Computed values

Q: What does PBEsol give for the (0001) surface of Zr15WO9N16 (space group R3)?
A: The surface energy is 1.2 J m-2.

Q: What does r2SCAN give for the (100) surface of NiTb4Li (space group F-43m) (spin-paired calculation)?
A: The surface energy is 1.0 J m-2.

Q: What does r2SCAN give for the (121) surface of Ba2Li2AsP (space group Pmmn)?
A: The surface energy is 0.6 J m-2.

Task: estimate the r2SCAN result for the (100) surface of CaPa3N4 (space group Cmmm).
Answer: surface energy 1.4 J m-2